{"formula": "Ru", "sg": "P63/mmc", "case": "Al-S pair (Al on Ru's site and S on Ru's site), 96-site supercell, 3.73 Å apart, on lattice sites 4.27 Å apart, sharing 3 host neighbours", "xc": "r2SCAN", "minimum S-Ru distance [Å]": 2.29, "displacement of S from the ideal lattice site [Å]": 0.53}